Computed values

| Compound | System | Method | Remark | Solution energy with chemical potentials set by bixbyite-type Gd$_2$O$_3$ and m-ZrO$_2$ [eV per Gd] | Magnitude of the dopant-induced change in the vacuum potential step across the slab [eV] |
|---|---|---|---|---|---|
| freestanding ZrO$_2$ membrane with (100) faces and 6 cation layers, derived from the polar oIII polymorph (Pca2_1) | polar axis c, 1×2 cell, bare, doped with 2 Gd for Zr and 1 O vacancy per 51 Å² cell, dopants in the middle layers | LDA on r2SCAN+rVV10 geometries | not checked against measurements; the doped film is only metastable | 0.478 | 0.30 |